Simulation summary

We ran PBEsol ΔSCF on r²SCAN geometries on the S–vacancy complex (S_N–v_Al) in wurtzite aluminum nitride [P6_3mc] (charge -2, atom: N with 3 Al at 1.78 to 1.80 Å, 2.1 Å from the defect) (remark: such values missed their lab check) and found that its N 1s BE shift vs. pristine crystal is -2.54 eV. We ran PBEsol ΔSCF on r²SCAN+rVV10 geometries on an N atom (in C7H11NZr; bonded to 2 C and Zr; accepting an H bond from O) of the adsorbed product of the step O-H* + O-Zr(C5H5)(NMe2)2* → (O)2Zr(C5H5)(NMe2)* + HNMe2 (earlier: ZrCp(NMe2)3 binds at O-H and loses NMe2 as HNMe2) on OH-terminated amorphous SiO2 (4.1 OH nm⁻²) (coverage 0.69 per nm²) (remark: not checked against measurements; one small patch, and a learned potential made the glass; the surface is metastable, as it has a lower form; the product may have lower forms) and found that its N 1s BE shift vs. N bonded to 2 C and Zr in ZrCp(NMe2)3(g) is 0.89 eV. We ran r²SCAN ΔSCF on r²SCAN+rVV10 geometries on an N atom (in C10H31N5Ta, which has no bond to the surface; bonded to 2 C and Ta; N-C 1.44 to 1.45 Å, N-Ta 2.02 Å) of reacted Ta(NMe2)5 (turned into C10H31N5Ta (with H from the slab, with no bond to the surface)) on (0001) surface of ruthenium with every fcc hollow occupied by one hydrogen atom (coverage 0.99 per nm²) (remark: not checked against measurements; other products may be lower; the hole is probably overscreened in this small cell; a charge-transfer final state, so the main line may lie higher) and found that its N 1s core-level shift with respect to the mean of the nonequivalent N sites bound to 2 C and Ta in gaseous PDMAT after adding the adsorbate-free surface's work function is 1.65 eV and its final-state (screening) part of the N 1s shift (relative to N bonded to 2 C and Ta in gaseous Ta(NMe2)5, the mean over its unlike such atoms, after adding the adsorbate-free surface's work function) is -1.17 eV. When an N atom (bonded to 2 C and Si) of intact adsorbed SiH(NMe2)3 on OH-terminated amorphous InGaZnO4 (6.9 OH nm⁻²) (coverage 0.86 per nm²) is calculated with HSE06 ΔSCF on r²SCAN+rVV10 geometries (remark: not checked against measurements; one small patch, and a learned potential made the glass; the surface is metastable, as it has a lower form; at best metastable, as a reacted form is lower), the N 1s XPS chemical shift vs. gas-phase SiH[N(CH3)2]3 (N bonded to 2 C and Si) is -1.01 eV. We ran PBEsol ΔSCF on r²SCAN geometries on N on O's site next to O on N's site in Si2N2O [Cmc21] (charge -2, atom: N with 3 Si at 1.68 to 1.79 Å, 2.3 Å from the defect) (remark: such values missed their lab check) and found that its N 1s BE shift vs. pristine crystal is -2.20 eV. We ran PBEsol ΔSCF on r²SCAN+rVV10 geometries on an N atom (in C3H8N; bonded to 2 C, and to Hf of the surface) of the adsorbed product of the step Hf(NEtMe)4 → Hf(NEtMe)3* + NEtMe* on clean (-111) face of HfO2 in the monoclinic phase (coverage 0.76 per nm²) (remark: not checked against measurements; the product may have lower forms) and found that its N 1s core-level shift relative to N bonded to 2 C and one Hf in gas-phase Hf(NEtMe)4 is -0.77 eV. When Ti on the B site (Ti_B) in c-boron nitride (charge +1, atom: N with 3 B at 1.55 Å and 1 Ti at 1.81 Å, 1.8 Å from the defect) is calculated with HSE06 ΔSCF on r²SCAN geometries (remark: such values missed their lab check), the N 1s BE shift vs. pristine crystal is 0.26 eV. When an N atom (in C5H15N2Si; bonded to 2 C and Si) of reacted SiMe2(NMe2)2 (split into C5H15N2Si (on Mo) and CH3 (on Mo)) on adsorbate-free Mo(110) (coverage 0.89 per nm²) is calculated with RPBE ΔSCF on r²SCAN+rVV10 geometries (remark: not checked against measurements; other products may be lower; the hole is probably overscreened in this small cell), the binding-energy shift ΔEB of the N 1s level from that of N bound to 2 C and Si in gaseous (CH3)2Si[N(CH3)2]2 after addition of the adsorbate-free surface's work function φ is -0.67 eV. We ran RPBE ΔSCF on r²SCAN+rVV10 geometries on an N atom (in C6H18N3Sn; bonded to 2 C and Sn) of reacted Sn(NMe2)4 (split into C6H18N3Sn (on Ti) and C2H6N (on Ti)) on bare, unpassivated (100) TiN (coverage 0.86 per nm²) (remark: not checked against measurements; other products may be lower; the hole is probably overscreened in this small cell; a charge-transfer final state, so the main line may lie higher) and found that its N 1s BE shift vs. N bonded to 2 C and Sn in Sn(NMe2)4(g) (WF of adsorbate-free surface added) is -2.18 eV. We ran r²SCAN ΔSCF on r²SCAN+rVV10 geometries on an N atom (in C6H19HfN4; bonded to 2 H and N; accepting an H bond from N) of the adsorbed product of the step N-Hf(NEtMe)3* + N2H4 → N-Hf(NEtMe)2(NHNH2)* + HNEtMe (earlier: Hf(NEtMe)4 binds at N-H and loses NEtMe as HNEtMe) on NH2/NH-terminated β-Si3N4(0001) with 6.0 NH2 nm⁻² and 6.0 NH nm⁻² (coverage 0.67 per nm²) (remark: not checked against measurements; the product may have lower forms) and found that its N 1s XPS chemical shift referenced to the N atom bonded to N and 2 H in the free N2H4 molecule is -2.12 eV, its initial-state contribution to the N 1s core-level shift relative to N bonded to 2 H and N in gas-phase N2H4 is -0.19 eV and its ΔBE_final-state(N 1s) vs. N bonded to 2 H and N in N2H4(g) is -1.93 eV. When the C–N complex (C_O–N_O) in monoclinic zirconia [P2_1/c] (charge +1, on the O site with 3 Zr at 2.05 to 2.16 Å, atom: N with 1 C at 1.28 Å and 3 Zr at 2.15 to 2.68 Å, part of the defect) is calculated with PBEsol ΔSCF on r²SCAN geometries (remark: such values missed their lab check), the N 1s BE shift referenced to the nitrogen-on-oxygen defect with charge -1 is 2.35 eV. We ran r²SCAN ΔSCF on r²SCAN+rVV10 geometries on an N atom (bonded to 2 C, and to Al of the surface) of intact adsorbed pyridine on OH-terminated amorphous Al2O3 (7.2 OH nm⁻²) (coverage 0.90 per nm²) (remark: not checked against measurements; one small patch, and a learned potential made the glass; the surface is metastable, as it has a lower form) and found that its core-level N 1s binding-energy shift (relative to N bonded to 2 C in gaseous pyridine) is 0.96 eV, its initial-state part of the N 1s shift (relative to N bonded to 2 C in gaseous pyridine) is 2.01 eV and its final-state (screening) part of the N 1s shift (relative to N bonded to 2 C in gaseous pyridine) is -1.05 eV. When the C–N complex (C_Si–N_C) in 4H-silicon carbide (4H polytype, charge +1, on the Si site with 4 C at 1.88 to 1.89 Å and the C site with 4 Si at 1.88 to 1.90 Å, atom: N with 3 Si at 1.78 Å, part of the defect) is calculated with PBEsol ΔSCF on r²SCAN geometries (remark: such values missed their lab check), the N 1s BE shift referenced to the nitrogen-on-carbon defect with charge +1 is -1.51 eV. We ran r²SCAN ΔSCF on r²SCAN+rVV10 geometries on a surface N atom (bonded to 3 H and Ga; donating 3 H bonds to N; level with the surface's top heavy atom; one of 3 alike) of (3NH2 + NH3)/GaN(0001) with one adsorbate on each top-layer Ga (remark: its lab check passed, but had no case like this; the slab has an unscreened polarization field; the slab's own field lowers the top's lines by roughly 0.2 eV against the substrate's) and found that its binding energy offset of the nitrogen 1s photoemission peak from the substrate's own peak is 2.83 eV and its N 1s initial-state shift vs. the substrate line is 1.23 eV. We ran r²SCAN ΔSCF on HSE06 geometries on an N atom (bonded to 1 Al at 1.81 Å and 2 Ga at 1.85 Å; 3.7 Å from the defect's centre; 1.0 Å into the Al0.25Ga0.75N from the interface at the N face (000-1) of Al0.25Ga0.75N) at an N vacancy (charge -1; 2.3 Å into the amorphous Si3N4 from the interface at the N face (000-1) of Al0.25Ga0.75N) in a stack of polar-oriented Al0.25Ga0.75N with Si3N4 overlayers (remark: atoms' shifts narrowly missed their lab check; one small model of the interface; includes a wider rearrangement of the stack; a bond of the stack has broken) and found that its N 1s BE shift (reference: mean line position inside defect-free Al0.25Ga0.75N) is -1.79 eV. We ran r²SCAN ΔSCF on r²SCAN+rVV10 geometries on an N atom (in C6H18N3Sn; bonded to 2 C and Sn) of the adsorbed product of the step O-H* + Sn(NMe2)4 → O-Sn(NMe2)3* + HNMe2 on hydroxyl-covered wurtzite-type ZnO(0001) bearing 5.6 bridge-bonded OH groups per square nanometer (coverage 0.92 per nm²) (remark: not checked against measurements; the slab has an unscreened polarization field; the product may have lower forms) and found that its N 1s core-level shift (CLS) referenced to N with 2 C and one Sn as bonded neighbors in the isolated Sn(NMe2)4 molecule is -2.29 eV, its initial-state N 1s binding-energy shift vs. N bound to 2 C and Sn in gas-phase TDMASn is -1.44 eV and its final-state (screening) part of the N 1s shift (relative to N bonded to 2 C and Sn in gaseous Sn(NMe2)4) is -0.85 eV. When an N atom (bonded to 4 Ga at 1.92 to 1.99 Å; 2.4 Å from the defect's centre; 6.0 Å into the GaN from the interface at the N face (000-1) of GaN) at interstitial H (charge -1; 4.6 Å into the GaN from the interface at the N face (000-1) of GaN) in a stack of polar-oriented GaN with SiO2 overlayers is calculated with PBEsol ΔSCF on HSE06 geometries (remark: atoms' shifts narrowly missed their lab check; one small model of the interface), the defect-induced shift in the N 1s binding energy of the same atom is -0.50 eV, the N 1s initial-state shift referenced to the same atom without the defect is -0.46 eV and the final-state contribution to the N 1s core-level shift relative to the same atom without the defect is -0.04 eV. We ran PBEsol ΔSCF on r²SCAN geometries on N on Si's site next to a vacancy of Si in diamond cubic Si [Fd-3m] (charge +1, atom: N with 3 Si at 1.84 Å, part of the defect) (remark: such values missed their lab check; one k-point can split like atoms by about 0.3 eV) and found that its N 1s BE shift referenced to the nitrogen-on-silicon defect with charge -1 is 0.75 eV. We ran PBEsol ΔSCF on r²SCAN+rVV10 geometries on an N atom (bonded to 2 C and Zr, and to Ru of the surface; one of 2 alike) of intact adsorbed Zr(NMe2)4 on bare, unpassivated (110) RuAl (coverage 1.00 per nm²) (remark: not checked against measurements) and found that its ΔEB(N 1s) relative to N bound to 2 C and Zr in TDMAZr vapor, vacuum-referenced by adding the adsorbate-free surface's work function is 0.44 eV. We ran r²SCAN ΔSCF on r²SCAN+rVV10 geometries on an N atom (bonded to 3 Ir of the surface) of adsorbed atomic N on adsorbate-free Ir(111) (coverage 0.98 per nm²) (remark: not checked against measurements) and found that its N 1s CLS relative to N coordinated to 3 H in an isolated NH3 molecule, with the pre-adsorption surface work function added is -2.48 eV, its nitrogen 1s chemical shift (initial-state part, relative to nitrogen bonded to 3 H in NH3 vapour, after adding the work function of the surface without adsorbates) is 3.43 eV and its screening contribution ΔE_scr to the N 1s XPS shift from N with 3 H nearest neighbours in NH3 vapour, after adding the surface's pre-adsorption work function is -5.91 eV. When an N atom (bonded to O, and to 3 Rh of the surface) of intact adsorbed NO on bare Rh(111) (coverage 1.01 per nm²) is calculated with RPBE ΔSCF on r²SCAN+rVV10 geometries (remark: not checked against measurements), the N 1s CLS relative to N coordinated to 3 H in an isolated NH3 molecule, with the pre-adsorption surface work function added is -0.24 eV. We ran r²SCAN ΔSCF on HSE06 geometries on an N atom (bonded to 1 H at 1.01 Å and 3 Ga at 1.96 to 1.97 Å; bonded to the added H; 1.3 Å into the GaN from the interface at the N face (000-1) of GaN) at interstitial H (charge +1; 2.3 Å into the GaN from the interface at the N face (000-1) of GaN) in a stack of Al2O3 on GaN(0001) (remark: atoms' shifts narrowly missed their lab check; one small model of the interface; the glass has partly ordered) and found that its defect-induced shift in the N 1s binding energy of the same atom is 1.18 eV.